[DFT-r2SCAN] HfGe (space group Fm-3m, no. 225): near-Fermi-level density of states (DOS, window half-width ≈ 0.2 eV) = 0.219 states/eV per atom, mean carrier speed at the Fermi energy = 5.699 10⁵ m/s, unscreened plasma energy averaged over polarisation directions = 3.309 eV, directionally averaged resistivity–mean free path product = 28.51 10⁻¹⁶ Ω m²
[DFT (LDA)] Ti4NiCu3 (space group P4mm, no. 99) (remark: doubtful: it includes the strain energy of another functional's geometry): ΔHf = -0.19 eV atom⁻¹
[AM05] SnPb4Se2Te3 (space group R3m): harmonic mean of the directional hole effective masses = 0.111 m0
[DFT-PBEsol] SnHf2SiO8 (space group Cmmm, no. 65): ΔHf = -2.88 eV atom⁻¹
[DFT-r2SCAN] Cs2CaCl4 (space group I4/mmm, no. 139): εs = 7.6
[DFT-r2SCAN] VGe2 (space group I4/mmm), +1.8% shear strain between [001] and [110]: lowest Γ-point phonon frequency excluding acoustic modes (imaginary reported as negative) = 166.4 cm⁻¹
[GW (G₀W₀@PBE)] CaZnAsF (space group P4/nmm, no. 129): theoretical lowest direct bandgap = 1.874 eV
[DFT-PBEsol] MgGeSe2 (space group P-3m1): mean atomic volume = 21.5 Å³ per atom